When ordered Ge₀.₅Si₃.₅C in No. 160 ((0001) biaxial strain, ε = -1%) is calculated with GGA-PBEsol, the density of electronic states g(E) within roughly 0.2 eV on either side of the Fermi level is 0.136 states/eV per atom, the ΔE vs. the undeformed cell is 1.645 meV/atom and the half-trace of the in-plane stress tensor (compression negative) is -1.730 GPa.

When Co2Pt8ZnCd in I4/mmm is calculated with GGA-PBEsol, the lowest ω_opt(Γ) (< 0 if imaginary) is 57.65 cm-1.

When AuCu₅ in No. 12 is calculated with GGA-PBEsol, the density of electronic states g(E) within roughly 0.2 eV on either side of the Fermi level is 0.298 states/eV per atom.

We ran r²SCAN on chalcopyrite copper gallium ditelluride in No. 122 and found that its V/N is 27.3 Å³/atom.